First-principles data

triclinic Ga₄InAs₂P₃ (P1); r2SCAN (remark: doubtful: it includes the strain energy of another functional's geometry); energy of mixing from InGa4As5 and InGa4P5 in the I-4 structure: 2.211 meV/atom